zinc blende AlN with B on 6.25% of the cation sites, stress-free, one quasi-random Al45B3N48 cell | HSE06 on r2SCAN+rVV10 geometries (remark: not checked against measurements) | ΔE relative to wurtzite 49.5 meV per formula unit
amorphous InGaZnO4 with a low mass density of 4.75 g cm⁻³, In atom (bonded to 5 O; to 4 O without the defect; 2.79 Å from the defect) at interstitial H (charge -1; as a hydroxyl; nearest metals Ga at 2.4 Å, Zn at 2.6 Å, In at 2.8 Å, Zn at 3.3 Å and Zn at 3.4 Å) | HSE06 on r2SCAN geometries (remark: such values missed their lab check, which had only other elements; a learned potential made the glass; metals trap two of the electrons, and in HSE06 such forms are almost never as stable as charge +1; includes a lasting rearrangement of the glass) | C_Q (e²qQ/h) of ¹¹⁵In 320 MHz
gaseous OsI3, name: osmium triiodide | ωB97M-V//ωB97X-D3(BJ) (remark: not checked against measurements) | IP_vert 8.43 eV | adiabatic ionization energy 8.20 eV | adiabatic electron affinity Eea 3.40 eV
O at the Al Σ11 (113) symmetric tilt GB with [1-10] tilt axis (fcc), lowest-energy site, one solute atom per 0.93 nm² | DFT (r2SCAN) | minimum O-Al distance from the solute 1.86 Å | V_Vor(O solute) 10.4 Å3